crystal & symmetry & system & functional & remark & result \\
\hline
(101) TlSe surface & No. 140 & thickness t = 5.2 Å & DFT (LDA) & doubtful: the cells may differ in a second way, such as a distortion that only some of them made, so their differences needn't come from the stated change & valence band maximum below the vacuum level 5.22 eV \\
InGaN$_{2}$ & - & (11$\bar{2}$0) slab, ~8 Å thick, indexed on the ordered crystal's axes, outermost In replaced by Sc & DFT-PBEsol & - & valence band maximum below the vacuum level 4.37 eV \\
Ba2InBi & Amm2 & - & PET-OMAD-S (machine-learned potential) & without LO-TO splitting & ω$_{max}$(Γ) 109 cm^-1 \\
GaBP$_{2}$ & No. 156 & - & DFT-PBE & without LO-TO splitting & ω$_{max}$(Γ) 696 cm^-1 \\
(010) AlNbO$_{4}$ surface & No. 60 & thickness t = 11.3 Å & DFT-PBEsol & - & electron affinity χ 4.09 eV \\
(10$\bar{1}$1) AuAg$_{2}$ surface & No. 164 & thickness t = 7.2 Å & DFT-PBE & - & electronic density of states near the Fermi level (within about 0.2 eV) 0.344 states/eV per atom \\
CoS$_{2}$ & No. 205 & neutral V$_{Co}$, calculated in a cell of 24 atoms & DFT-PBEsol & - & average outward movement of the atoms coordinating the defect site 0.034 Å; largest displacement of a host atom 0.070 Å \\
In$_{4}$Se$_{3}$S & No. 12 & atomically thin sheet, 2-layer stack & HSE06@PBE & - & electron affinity χ 4.25 eV \\
Cd$_{4}$Se$_{3}$Te & No. 156 & neutral V$_{Te}$, 32-atom host supercell, chemical potentials taken from the elemental phases & revPBE+D3(BJ) & doubtful: it includes the strain energy of another functional's geometry & energy of formation 2.51 eV \\
Mg$_{2}$SnSiN$_{4}$ & No. 82 & Zn$_{Mg}$ (site 1 of 2), substituted fraction x = 1/8 & DFT-PBEsol & - & ΔE$_{sub}$ 1.44 eV \\
W2MoSi6 & C2/m & - & DFT-PBE & - & mean atomic volume 13.6 A^3/atom \\
MgZn$_{3}$Sn$_{2}$Si$_{2}$O$_{12}$ & No. 146 & - & rigid-ion Morse (force field) & - & mean atomic volume 10.2 A^3/atom \\